Simulation summary

Compound & System & Method & Remark & Initial-state contribution to the Ga 1s binding energy shift from the average over Ga atoms in the defect-free film [eV] & ΔEB(Ga 1s, initial state) with respect to the same site in the defect-free cell [eV] \\
\hline
a-InGaZnO4 & Ga atom (bonded to 4 O; 3.58 Å from the defect) at an O vacancy holding one H (charge +1; as H on metal; the missing O was bonded to 1 In, 1 Ga and 2 Zn; nearest metals Zn at 2.1 Å, Ga at 2.1 Å, In at 2.1 Å, Zn at 2.3 Å and Zn at 3.3 Å) & r²SCAN & not checked against measurements; a learned potential made the glass; without the cell's charged background, about 0.2 eV higher per unit of positive charge; with the core hole its sign may differ & 0.16 & -0.05 \\